Simulation summary

r²SCAN predicts that TcRh6Sn (P4/mmm) has an average interband ε₂ between 800 and 2500 nm of 77.
r²SCAN predicts that orthorhombic Fe5Co3 (Cmmm, no. 65) has an average interband ε₂ between 800 and 2500 nm of 28.
r²SCAN predicts that hexagonal ScZrAu2Ga2 (P-6m2, no. 187) has an average interband ε₂ between 800 and 2500 nm of 24.
r²SCAN gives MnRuP (P-62m) an average interband ε₂ between 800 and 2500 nm of 22.
r²SCAN predicts that hexagonal HfPdAl (P-62c, no. 190) has an average interband ε₂ between 800 and 2500 nm of 33.
r²SCAN predicts that tetragonal AgAu4Zn3 (I4/mmm, no. 139) has an average interband ε₂ between 800 and 2500 nm of 41.
r²SCAN gives orthorhombic Sc6AgGa5 (Cmmm, no. 65) an average interband ε₂ between 800 and 2500 nm of 26.
r²SCAN predicts that rhombohedral Mg2Zn15Al2 (R-3m, no. 166) has an average interband ε₂ between 800 and 2500 nm of 88.
r²SCAN predicts that Ag2Au3Sb (Cmmm) has an average interband ε₂ between 800 and 2500 nm of 42.
r²SCAN predicts that orthorhombic Sc3Ru2Ge3 (Cmcm, no. 63) has an average interband ε₂ between 800 and 2500 nm of 28.
r²SCAN predicts that tetragonal Ru2TaSn (I4/mmm, no. 139) has an average interband ε₂ between 800 and 2500 nm of 6.1.
r²SCAN predicts that AcZnAl3 (I4mm) has an average interband ε₂ between 800 and 2500 nm of 41.
r²SCAN gives orthorhombic LaRhCu2 (Pmmn, no. 59) an average interband ε₂ between 800 and 2500 nm of 35.
r²SCAN predicts that orthorhombic La2RhPt7Ge (Amm2, no. 38) has an average interband ε₂ between 800 and 2500 nm of 47.
r²SCAN gives monoclinic Ca2Ru2Si2B (C2/m, no. 12) an average interband ε₂ between 800 and 2500 nm of 19.
r²SCAN predicts that monoclinic Sr3Rh2Sn4 (C2/m, no. 12) has an average interband ε₂ between 800 and 2500 nm of 24.
r²SCAN gives BaRhGa4 (Pmma) an average interband ε₂ between 800 and 2500 nm of 27.
r²SCAN predicts that orthorhombic Pd8SnBi2 (Immm, no. 71) has an average interband ε₂ between 800 and 2500 nm of 40.
r²SCAN gives HfWSi (Pnma) an average interband ε₂ between 800 and 2500 nm of 35.
r²SCAN gives orthorhombic ScW3B4 (Pmm2, no. 25) an average interband ε₂ between 800 and 2500 nm of 33.
r²SCAN gives Mg2Au4ZnIn (R-3m) an average interband ε₂ between 800 and 2500 nm of 35.
r²SCAN gives orthorhombic Sc2CuB6 (Pbam, no. 55) an average interband ε₂ between 800 and 2500 nm of 27.
r²SCAN predicts that orthorhombic Li9Ge4 (Cmcm, no. 63) has an average interband ε₂ between 800 and 2500 nm of 17.
r²SCAN gives ZrOsP (P-62m) an average interband ε₂ between 800 and 2500 nm of 28.